Calculated properties

When a single Hf adatom at a close-packed step of Nb(110) is calculated with r2SCAN+rVV10 (remark: this method missed its lab check on barriers; the program warned about an electronic state; the slab's magnetism may be an artefact), the terrace migration energy for hopping, upper terrace is 0.219 eV, the activation energy for hopping down over the step edge, starting at the upper edge is 1.461 eV, the saddle-point energy for hopping down the step relative to the terrace-diffusion saddle point is 1.218 eV and the additional step-edge barrier for exchange descent, taken as descent saddle energy minus terrace saddle energy is 0.232 eV.

When an adsorbed W monomer at a type-B step (triangular microfacet) on Ag(111) is calculated with RPBE (remark: the same calculation in r2SCAN+rVV10 missed its lab check on barriers; the adatom is metastable, as it's lower once it enters or rearranges the surface; it may sink or react before it hops), the terrace migration energy for hopping, upper terrace is 0.017 eV, the barrier to adatom hopping along the ascending step edge, on the lower terrace side is 0.205 eV, the activation energy for hopping down over the step edge, starting at the upper edge is 0.441 eV, the saddle-point energy for hopping down the step relative to the terrace-diffusion saddle point is 0.382 eV, the Ea for step descent by exchange (initial state at the upper step edge) is 0.002 eV and the additional step-edge barrier for exchange descent, taken as descent saddle energy minus terrace saddle energy is -0.057 eV.

We ran r2SCAN+rVV10 on a single manganese adatom at an A-type step, with its square microfacet, on Ir(111) (remark: this method missed its lab check on barriers) and found that its terrace migration energy for hopping, upper terrace is 0.170 eV, its barrier to adatom hopping along the ascending step edge, on the lower terrace side is 0.576 eV, its activation energy for hopping down over the step edge, starting at the upper edge is 0.265 eV and its saddle-point energy for hopping down the step relative to the terrace-diffusion saddle point is 0.202 eV.

When an adsorbed Al monomer at a type-B step (triangular microfacet) on Pt(111) is calculated with r2SCAN+rVV10 (remark: this method missed its lab check on barriers; the slab's magnetism may be an artefact), the terrace migration energy for hopping, upper terrace is 0.283 eV, the barrier to adatom hopping along the ascending step edge, on the lower terrace side is 0.239 eV, the activation energy for hopping down over the step edge, starting at the upper edge is 0.419 eV, the saddle-point energy for hopping down the step relative to the terrace-diffusion saddle point is 0.208 eV, the Ea for step descent by exchange (initial state at the upper step edge) is 0.333 eV and the additional step-edge barrier for exchange descent, taken as descent saddle energy minus terrace saddle energy is 0.122 eV.

When an adsorbed Ta monomer at a type-B step (triangular microfacet) on Re(0001) is calculated with PBEsol (remark: the same calculation in r2SCAN+rVV10 missed its lab check on barriers), the terrace migration energy for hopping, upper terrace is 0.270 eV, the barrier to adatom hopping along the ascending step edge, on the lower terrace side is 0.338 eV, the activation energy for hopping down over the step edge, starting at the upper edge is 1.621 eV, the saddle-point energy for hopping down the step relative to the terrace-diffusion saddle point is 1.395 eV, the Ea for step descent by exchange (initial state at the upper step edge) is 0.932 eV and the additional step-edge barrier for exchange descent, taken as descent saddle energy minus terrace saddle energy is 0.706 eV.

We ran PBEsol on an adsorbed Bi monomer at a type-B step (triangular microfacet) on Au(111) (remark: the same calculation in r2SCAN+rVV10 missed its lab check on barriers) and found that its terrace migration energy for hopping, upper terrace is 0.111 eV, its barrier to adatom hopping along the ascending step edge, on the lower terrace side is 0.461 eV, its activation energy for hopping down over the step edge, starting at the upper edge is 0.673 eV, its saddle-point energy for hopping down the step relative to the terrace-diffusion saddle point is 0.398 eV, its Ea for step descent by exchange (initial state at the upper step edge) is 0.199 eV and its additional step-edge barrier for exchange descent, taken as descent saddle energy minus terrace saddle energy is -0.076 eV.

When an adsorbed Fe monomer at a type-B step (triangular microfacet) on Hf(0001) is calculated with RPBE (remark: the same calculation in r2SCAN+rVV10 missed its lab check on barriers; the adatom is metastable, as it's lower once it enters or rearranges the surface; functionals disagree on its spin), the terrace migration energy for hopping, upper terrace is 0.105 eV, the barrier to adatom hopping along the ascending step edge, on the lower terrace side is 0.101 eV, the activation energy for hopping down over the step edge, starting at the upper edge is 1.190 eV, the saddle-point energy for hopping down the step relative to the terrace-diffusion saddle point is 0.977 eV, the Ea for step descent by exchange (initial state at the upper step edge) is 0.322 eV and the additional step-edge barrier for exchange descent, taken as descent saddle energy minus terrace saddle energy is 0.109 eV.

When a single Bi adatom at a close-packed step of Al(100) is calculated with PBEsol (remark: the same calculation in r2SCAN+rVV10 missed its lab check on barriers), the terrace migration energy for hopping, upper terrace is 0.581 eV, the barrier to adatom hopping along the ascending step edge, on the lower terrace side is 0.347 eV, the activation energy for hopping down over the step edge, starting at the upper edge is 0.868 eV, the saddle-point energy for hopping down the step relative to the terrace-diffusion saddle point is 0.278 eV, the Ea for step descent by exchange (initial state at the upper step edge) is 0.980 eV and the additional step-edge barrier for exchange descent, taken as descent saddle energy minus terrace saddle energy is 0.389 eV.